DFT results

Mg2Cd2ZnTe5 in I-4m2, neutral Te vacancy (next to 4 Cd), 50-atom cell, μi = μi(pure element) by PBEsol+D3(BJ) (remark: doubtful: it includes the strain energy of another functional's geometry) -> formation enthalpy 2.92 eV
Ba2AuP in R-3m, (11-20) surface, 4.6 Å film by HSEsol+SOC -> calculated bandgap energy 1.59 eV
Ca2Ni3GaSi4 in C222, Ag-on-Ni substitution (4-fold site), substitution level 1/9 by HSE06 -> substitutional energy 0.61 eV
ZrBrCl, Se-on-Cl substitution in a sheet, Se doping level: 12.5% by PBEsol -> thickness t measured between outermost atomic centres 3.769 Å, average distance from the impurity site to the 3 nearest atoms 2.632 Å, ΔA_atom/A_atom 2.126 %